Calculated properties

When a regular C-C bond with added NH near the interface of SiO2 on the polar faces of 4H-SiC (model 4) (1.1 Å into the 4H-SiC from interface 1, the Si face, (0001), of 4H-SiC against SiO2) is calculated with TASK (remark: one site in one model; one charge is only metastable; a lower structure may be missing; the defect moves or rebonds away from this site; its depth differs with its charge; the same calculation in HSE06 missed its lab check), the Et − Ev (+2/+1), 4H-SiC is -0.96 eV.